tetragonal K₂SnBr₆ [P4/mnc] was studied in r²SCAN+rVV10 (on a learned potential's structures, which DFT didn't relax again where its forces were small, with any size correction from that potential's own relaxations), where its Br migration energy Em (vacancy mechanism) equals 0.85 eV.